reconstructed, initially bare β-Ga2O3(010) surface with 5.1 HF/nm² adsorbed, 1.37 nm² cell
functional: r²SCAN+rVV10
remark: a rebuilt layer, which a real surface needn't reach; from a provisional projection
pre-modification mean ICOHP of the back bonds to O that survive, at surface Ga that becomes bonded to 1 added F: -4.67 eV
mean ICOHP of the intact Ga–O back bonds after modification, for surface Ga bonded to 1 added F: -5.14 eV

hydroxylated α-Al2O3(0001) with 15.3 bridging OH/nm², after substitution of 5.1 OH/nm² by Cl, 1.37 nm² cell
functional: r²SCAN+rVV10
remark: a rebuilt layer, which a real surface needn't reach; from a provisional projection
pre-modification mean ICOHP of the back bonds to O that survive, at surface Al that becomes bonded to 1 added Cl: -4.82 eV
mean ICOHP of the intact Al–O back bonds after modification, for surface Al bonded to 1 added Cl: -5.13 eV

initially bare MgO(100) surface at HF coverage of 11.4 nm⁻², 1.41 nm² cell
functional: r²SCAN+rVV10
remark: a rebuilt layer, which a real surface needn't reach; from a provisional projection
pre-modification mean ICOHP of the back bonds to O that survive, at surface Mg that becomes bonded to 1 added F: -1.41 eV
mean ICOHP of the intact Mg–O back bonds after modification, for surface Mg bonded to 1 added F: -1.43 eV

pristine rutile TiO2(110) after substitution of 2 F for each of 2.6 O/nm², 1.15 nm² cell
functional: r²SCAN+rVV10
remark: from a provisional projection; sensitive to the slab's thickness
pre-modification mean ICOHP of the back bonds to O that survive, at surface Ti that becomes bonded to 1 added F: -4.18 eV
mean ICOHP of the intact Ti–O back bonds after modification, for surface Ti bonded to 1 added F: -4.04 eV

hydroxylated rutile SnO2(110), with 4.7 terminal OH and 4.7 bridging OH per nm², after replacing 7.0 OH per nm² by Cl, 1.29 nm² cell
functional: r²SCAN+rVV10
remark: from a provisional projection; sensitive to the slab's thickness
pre-modification mean ICOHP of the back bonds to O that survive, at surface Sn that becomes bonded to 1 added Cl: -4.64 eV
mean ICOHP of the intact Sn–O back bonds after modification, for surface Sn bonded to 1 added Cl: -4.63 eV

SiO2(101) (α-cristobalite, starting termination 4.9 F/nm², then O → 2 F at 2.5 sites/nm²), 1.63 nm² cell
functional: r²SCAN+rVV10
remark: from a provisional projection
pre-modification mean ICOHP of the back bonds to O that survive, at surface Si that becomes bonded to 1 added F: -9.09 eV
mean ICOHP of the intact Si–O back bonds after modification, for surface Si bonded to 1 added F: -9.26 eV

InGaZnO4 (amorphous, initially bare) after HF adsorption to a surface coverage of 12.0 per square nanometer, 1.16 nm² cell
functional: r²SCAN+rVV10
remark: a rebuilt layer, which a real surface needn't reach; from a provisional projection; one patch of a glass that a learned potential made
pre-modification mean ICOHP of the back bonds to O that survive, at surface In that becomes bonded to 3 added F: -4.45 eV
mean ICOHP of the intact In–O back bonds after modification, for surface In bonded to 3 added F: -3.87 eV

initially bare bixbyite Y2O3(111), after replacing 6.2 O per nm² by 2 Cl each, 1.94 nm² cell
functional: r²SCAN+rVV10
remark: a rebuilt layer, which a real surface needn't reach; from a provisional projection
pre-modification mean ICOHP of the back bonds to O that survive, at surface Y that becomes bonded to 3 added Cl: -3.85 eV
mean ICOHP of the intact Y–O back bonds after modification, for surface Y bonded to 3 added Cl: -3.68 eV

initially bare bixbyite In2O3(111), after adsorbing 6.8 HF per nm², 1.78 nm² cell
functional: r²SCAN+rVV10
remark: a rebuilt layer, which a real surface needn't reach; from a provisional projection
pre-modification mean ICOHP of the back bonds to O that survive, at surface In that becomes bonded to 2 added F: -3.63 eV
mean ICOHP of the intact In–O back bonds after modification, for surface In bonded to 2 added F: -3.61 eV

hydroxylated wurtzite ZnO(0001) with 5.6 bridging OH per nm², after adsorbing 7.4 HCl per nm², 1.08 nm² cell
functional: r²SCAN+rVV10
remark: a rebuilt layer, which a real surface needn't reach; from a provisional projection; the polar slab has an unscreened field
average ICOHP of the intact Zn–O back bonds before surface modification (lifted surface Zn bonded to 1 added Cl): -1.41 eV
mean post-modification ICOHP of the unbroken back bonds to oxygen for a lifted surface zinc atom bonded to 1 of the added chlorine atoms: -1.95 eV

HfO2 (amorphous, initially bare) after HF adsorption to a surface coverage of 5.0 per square nanometer, 1.20 nm² cell
functional: r²SCAN+rVV10
remark: a rebuilt layer, which a real surface needn't reach; from a provisional projection; one patch of a glass that a learned potential made
pre-modification mean ICOHP of the back bonds to O that survive, at surface Hf that becomes bonded to 2 added F: -5.62 eV
mean ICOHP of the intact Hf–O back bonds after modification, for surface Hf bonded to 2 added F: -4.34 eV

hydroxylated monoclinic ZrO2(-111), with 4.5 bridging OH per nm², after replacing 3.0 OH per nm² by F, 1.33 nm² cell
functional: r²SCAN+rVV10
remark: from a provisional projection
pre-modification mean ICOHP of the back bonds to O that survive, at surface Zr that becomes bonded to 1 added F: -3.94 eV
mean ICOHP of the intact Zr–O back bonds after modification, for surface Zr bonded to 1 added F: -3.96 eV